SrPd2GeP (I4mm) by TPSS => calculated energy gap 0.0 eV
Ag3Fe2NiIr (Cm) by SevenNet-l3i5 (machine-learned potential) => softest optical mode frequency at q = 0 (negative if unstable) 55.46 cm⁻¹
AlNiCoNb (F-43m), -1.5% biaxial strain in the (001) plane, other dimensions held by DFT (PBEsol) => electronic density of states near the Fermi level (within about 0.2 eV) 1.017 states/eV per atom, average band velocity magnitude at EF 2.089 10⁵ m/s, electron spin polarization in an energy window around EF -17.80 %, largest on-site spin moment 0.391 μB, MAE per atom (> 0 for easy axis) -0.004 meV atom⁻¹, magnetocrystalline anisotropy energy density (positive for an easy axis) -0.046 MJ/m³
InFeRuNb (F-43m), +3% biaxial strain in the (001) plane by DFT (PBEsol) => V/N 15 Å³/atom
HgPt2Sc (P4/mmm) by PET-MAD-S 1.6 (machine-learned potential) => formation enthalpy -0.8 eV/atom
Ba2EuSb2 (P-3m1) by DFT (PBEsol) => total magnetic moment per atom 1.4 Bohr magnetons per atom
Al12Y (Fm-3m) by PET-MAD-S 1.6 (machine-learned potential) => softest optical mode frequency at q = 0 (negative if unstable) -53.70 cm⁻¹
TiPt2S3Se3 (R3) by TASK => average electron effective mass 1.90 m_0